HSE06-D3(BJ) run on OH-terminated α-cristobalite SiO₂(101) with 4.9 single Si-OH groups per nm², band of the bend of OH bonded to Hf and Si (one mode per cell) at the reacting site after the step O-HfCl3* + H2Se → O-HfCl2(SeH)* + HCl (earlier: HfCl4 binds at O-H and loses Cl as HCl), 1.6 nm² per periodic cell (remark: not checked against measurements; the product may have lower forms) finished: infrared intensity (per cell, field normal to the surface) = 130 km/mol